{"formula": "MnFe6Ge6", "sg": "P6/mmm, #191", "xc": "SOGGA", "remark": "doubtful: it includes the strain energy of another functional's geometry", "formation energy from the elements [eV atom⁻¹]": -0.2}
{"formula": "TaWRhNi5", "sg": "Amm2, #38", "xc": "r2SCAN+rVV10", "formation energy from the elements [eV atom⁻¹]": -0.2}
{"formula": "Mn4GaSn", "sg": "Cmmm, #65", "xc": "r²SCAN", "remark": "doubtful: a missing or small moment may come from starting with too little spin, or none", "formation energy from the elements [eV atom⁻¹]": 0.4}
{"formula": "Cd7MgS7Se", "sg": "R3m, #160", "xc": "r²SCAN", "formation energy from the elements [eV atom⁻¹]": -0.9}
{"formula": "BaTl2MoWO8", "sg": "R3m", "xc": "r²SCAN", "formation energy from the elements [eV atom⁻¹]": -2.2}
{"formula": "AgAuGa2S8", "sg": "P-1, #2", "xc": "MACE-MPA-0 (machine-learned potential)", "formation energy from the elements [eV atom⁻¹]": -0.1}
{"formula": "Ca2LaPt2PdPb3", "sg": "Amm2, #38", "xc": "optPBE-vdW", "formation energy from the elements [eV atom⁻¹]": -0.8}
{"formula": "Cd6HgS7", "sg": "R3m, #160", "xc": "PET-OMAD-S+D3(BJ) (machine-learned potential)", "formation energy from the elements [eV atom⁻¹]": -0.6}
{"formula": "Ag2Al2S2TeSe", "sg": "P1", "case": "P1 order with 50% unlike pairs", "xc": "r²SCAN", "formation energy from the elements [eV atom⁻¹]": -0.6}
{"formula": "Au6PNbS8", "sg": "P-4m2, #115", "xc": "GGA-PBEsol", "formation energy from the elements [eV atom⁻¹]": -0.1}
{"formula": "FeHg2Al3Ga3", "sg": "P-62m, #189", "xc": "MACE-MPA-0 (machine-learned potential)", "formation energy from the elements [eV atom⁻¹]": 0.0}
{"formula": "Rb2PdPtO4", "sg": "Amm2", "xc": "r²SCAN", "formation energy from the elements [eV atom⁻¹]": -1.0}